Simulation summary

B4 ZnO, B-on-Zn substitution, charge +1, no free-carrier scattering, 1e20 defects/cm³ by PBEsol (partly with r2SCAN force constants) + T-matrix and Boltzmann transport (remark: the same calculation in r2SCAN missed its lab check on dopants that give free carriers; the defect's scattering is probably a little low) -> mean phonon-defect scattering rate (1.5 THz) 2.7 ns⁻¹, mean phonon-defect scattering rate (2 THz) 7.1 ns⁻¹, mean phonon-defect scattering rate (3 THz) 40 ns⁻¹, mean phonon-defect scattering rate (4 THz) 59 ns⁻¹
4H-SiC, Te-on-C substitution, 4H polytype, quasi-cubic (k) C site, charge +2, no free-carrier scattering, 1e20 defects/cm³ by HSE06 (partly with r2SCAN force constants) + T-matrix and Boltzmann transport (remark: the same calculation in r2SCAN missed its lab check on dopants that give free carriers; the defect's scattering is probably a little low; from a small supercell, whose images affect the defect strongly) -> mean phonon-defect scattering rate (2 THz) 2.3 ns⁻¹, mean phonon-defect scattering rate (3 THz) 50 ns⁻¹, mean phonon-defect scattering rate (4 THz) 600 ns⁻¹, mean phonon-defect scattering rate (6 THz) 76 ns⁻¹, mean phonon-defect scattering rate (8 THz) 100 ns⁻¹, mean phonon-defect scattering rate (12 THz) 140 ns⁻¹
diamond (C), Ni at a substitutional site, charge -1, 3 unpaired electrons, no free-carrier scattering, 1e20 defects/cm³ by r2SCAN + T-matrix and Boltzmann transport (remark: this method missed its lab check on dopants that give free carriers; leaves out scattering by the defect's spin or reorientation) -> mean phonon-defect scattering rate (4 THz) 1.3 ns⁻¹, mean phonon-defect scattering rate (6 THz) 18 ns⁻¹, mean phonon-defect scattering rate (8 THz) 670 ns⁻¹, mean phonon-defect scattering rate (12 THz) 67 ns⁻¹, mean phonon-defect scattering rate (16 THz) 100 ns⁻¹, mean phonon-defect scattering rate (24 THz) 100 ns⁻¹
B1 MgO, Ca-on-Mg substitution, neutral, 1e20 defects/cm³ by PBEsol (partly with r2SCAN force constants) + T-matrix and Boltzmann transport (remark: the same calculation in r2SCAN missed its lab check) -> mean phonon-defect scattering rate (2 THz) 0.11 ns⁻¹, mean phonon-defect scattering rate (3 THz) 0.47 ns⁻¹, mean phonon-defect scattering rate (4 THz) 1.6 ns⁻¹, mean phonon-defect scattering rate (6 THz) 18 ns⁻¹, mean phonon-defect scattering rate (8 THz) 65 ns⁻¹, mean phonon-defect scattering rate (12 THz) 120 ns⁻¹
beta-Ga2O3 in C2/m, vacancy on O's site, threefold (two tetrahedral Ga neighbors) O site, neutral, 1e20 defects/cm³ by PBEsol (partly with r2SCAN force constants) + T-matrix and Boltzmann transport (remark: the same calculation in r2SCAN missed its lab check; the longest shear waves are probably too slow; a lower structure may have been missed; this charge state may not be the stable one) -> mean phonon-defect scattering rate (1 THz) 0.18 ns⁻¹
ZnInGaO4 in R3m, Sn on Ga's site, ordered model, charge +1, no free-carrier scattering, 1e20 defects/cm³ by r2SCAN + T-matrix and Boltzmann transport (remark: this method missed its lab check on dopants that give free carriers; the defect's scattering is probably a little low; the real, disordered material conducts heat much less well) -> mean phonon-defect scattering rate (0.5 THz) 0.0057 ns⁻¹, mean phonon-defect scattering rate (1 THz) 0.10 ns⁻¹, mean phonon-defect scattering rate (1.5 THz) 0.63 ns⁻¹, mean phonon-defect scattering rate (2 THz) 2.4 ns⁻¹, mean phonon-defect scattering rate (3 THz) 26 ns⁻¹, mean phonon-defect scattering rate (4 THz) 29 ns⁻¹
α-Al2O3, Ag-on-Al substitution, charge -2, Ag relaxed off the site, no free-carrier scattering, 1e20 defects/cm³ by HSE06 (partly with r2SCAN force constants) + T-matrix and Boltzmann transport (remark: the same calculation in r2SCAN missed its lab check on dopants that give free carriers; the defect's scattering is probably a little low) -> mean phonon-defect scattering rate (2 THz) 4.6 ns⁻¹, mean phonon-defect scattering rate (3 THz) 74 ns⁻¹, mean phonon-defect scattering rate (4 THz) 360 ns⁻¹, mean phonon-defect scattering rate (6 THz) 110 ns⁻¹, mean phonon-defect scattering rate (8 THz) 170 ns⁻¹, mean phonon-defect scattering rate (12 THz) 220 ns⁻¹
wurtzite GaN, As-on-Ga substitution, charge +2, no free-carrier scattering, 1e20 defects/cm³ by r2SCAN + T-matrix and Boltzmann transport (remark: this method missed its lab check on dopants that give free carriers; the defect's scattering is probably a little low) -> mean phonon-defect scattering rate (1 THz) 0.0073 ns⁻¹, mean phonon-defect scattering rate (1.5 THz) 0.042 ns⁻¹, mean phonon-defect scattering rate (2 THz) 0.15 ns⁻¹, mean phonon-defect scattering rate (3 THz) 1.2 ns⁻¹, mean phonon-defect scattering rate (4 THz) 7.1 ns⁻¹, mean phonon-defect scattering rate (6 THz) 34 ns⁻¹
w-AlN, La-on-Al substitution, neutral, 1e20 defects/cm³ by r2SCAN + T-matrix and Boltzmann transport (remark: this method missed its lab check) -> mean phonon-defect scattering rate (2 THz) 18 ns⁻¹, mean phonon-defect scattering rate (3 THz) 730 ns⁻¹, mean phonon-defect scattering rate (4 THz) 110 ns⁻¹, mean phonon-defect scattering rate (6 THz) 87 ns⁻¹, mean phonon-defect scattering rate (8 THz) 120 ns⁻¹, mean phonon-defect scattering rate (12 THz) 110 ns⁻¹
diamond-cubic Ge, interstitial Li, charge +1, no free-carrier scattering, 1e20 defects/cm³ by PBEsol (partly with r2SCAN force constants) + T-matrix and Boltzmann transport (remark: the same calculation in r2SCAN missed its lab check on dopants that give free carriers; the host's gap nearly or wholly closes in this functional) -> mean phonon-defect scattering rate (0.5 THz) 0.0021 ns⁻¹, mean phonon-defect scattering rate (1 THz) 0.048 ns⁻¹, mean phonon-defect scattering rate (1.5 THz) 0.59 ns⁻¹, mean phonon-defect scattering rate (2 THz) 8.0 ns⁻¹, mean phonon-defect scattering rate (3 THz) 24 ns⁻¹, mean phonon-defect scattering rate (4 THz) 5.9 ns⁻¹
bixbyite In2O3, Cr-on-In substitution, C2-symmetric In site, charge +1, 2 unpaired electrons, no free-carrier scattering, 1e20 defects/cm³ by PBEsol (partly with r2SCAN force constants) + T-matrix and Boltzmann transport (remark: the same calculation in r2SCAN missed its lab check on dopants that give free carriers; the defect's scattering is probably a little low; leaves out scattering by the defect's spin or reorientation) -> mean phonon-defect scattering rate (0.5 THz) 0.015 ns⁻¹, mean phonon-defect scattering rate (1 THz) 0.25 ns⁻¹, mean phonon-defect scattering rate (1.5 THz) 1.3 ns⁻¹, mean phonon-defect scattering rate (2 THz) 5.0 ns⁻¹, mean phonon-defect scattering rate (3 THz) 34 ns⁻¹, mean phonon-defect scattering rate (4 THz) 54 ns⁻¹
monoclinic HfO2 in P21/c, Ca on Hf's site, charge -2, no free-carrier scattering, 1e20 defects/cm³ by PBEsol (partly with r2SCAN force constants) + T-matrix and Boltzmann transport (remark: the same calculation in r2SCAN missed its lab check on dopants that give free carriers; the defect's scattering is probably a little low; the host's anharmonic force constants fit less well than usual) -> mean phonon-defect scattering rate (1.5 THz) 2.2 ns⁻¹, mean phonon-defect scattering rate (2 THz) 6.3 ns⁻¹, mean phonon-defect scattering rate (3 THz) 29 ns⁻¹, mean phonon-defect scattering rate (4 THz) 65 ns⁻¹, mean phonon-defect scattering rate (6 THz) 87 ns⁻¹, mean phonon-defect scattering rate (8 THz) 84 ns⁻¹
diamond cubic Si in Fd-3m, Au on Si's site, charge -1, no free-carrier scattering, 1e20 defects/cm³ by HSE06 (partly with r2SCAN force constants) + T-matrix and Boltzmann transport (remark: the same calculation in r2SCAN missed its lab check on dopants that give free carriers; rough, as its electronic state depends on the k-points; the force constants are rough) -> mean phonon-defect scattering rate (1 THz) 3.6 ns⁻¹, mean phonon-defect scattering rate (1.5 THz) 110 ns⁻¹, mean phonon-defect scattering rate (2 THz) 580 ns⁻¹, mean phonon-defect scattering rate (3 THz) 220 ns⁻¹, mean phonon-defect scattering rate (4 THz) 150 ns⁻¹, mean phonon-defect scattering rate (6 THz) 130 ns⁻¹
cubic BAs in F-43m, Fe-on-B substitution, neutral, 1 unpaired electron, 1e20 defects/cm³ by PBEsol (partly with r2SCAN force constants) + T-matrix and Boltzmann transport (remark: the same calculation in r2SCAN missed its lab check; leaves out scattering by the defect's spin or reorientation; rough, as its spin state depends on the k-points) -> mean phonon-defect scattering rate (1.5 THz) 200 ns⁻¹, mean phonon-defect scattering rate (2 THz) 330 ns⁻¹, mean phonon-defect scattering rate (3 THz) 60 ns⁻¹, mean phonon-defect scattering rate (4 THz) 130 ns⁻¹, mean phonon-defect scattering rate (6 THz) 71 ns⁻¹, mean phonon-defect scattering rate (8 THz) 52 ns⁻¹
B3 AlP, Sn-on-Al substitution, charge +1, no free-carrier scattering, 1e20 defects/cm³ by HSE06 (partly with r2SCAN force constants) + T-matrix and Boltzmann transport (remark: the same calculation in r2SCAN missed its lab check on dopants that give free carriers; the defect's scattering is probably a little low) -> mean phonon-defect scattering rate (1 THz) 0.50 ns⁻¹, mean phonon-defect scattering rate (1.5 THz) 4.0 ns⁻¹, mean phonon-defect scattering rate (2 THz) 29 ns⁻¹, mean phonon-defect scattering rate (3 THz) 190 ns⁻¹, mean phonon-defect scattering rate (4 THz) 75 ns⁻¹, mean phonon-defect scattering rate (6 THz) 53 ns⁻¹
zinc-blende BP in F-43m, Zr-on-B substitution, charge +1, Zr relaxed off the site, no free-carrier scattering, 1e20 defects/cm³ by r2SCAN + T-matrix and Boltzmann transport (remark: this method missed its lab check on dopants that give free carriers) -> mean phonon-defect scattering rate (1.5 THz) 0.44 ns⁻¹, mean phonon-defect scattering rate (2 THz) 1.7 ns⁻¹, mean phonon-defect scattering rate (3 THz) 19 ns⁻¹, mean phonon-defect scattering rate (4 THz) 500 ns⁻¹, mean phonon-defect scattering rate (6 THz) 120 ns⁻¹, mean phonon-defect scattering rate (8 THz) 170 ns⁻¹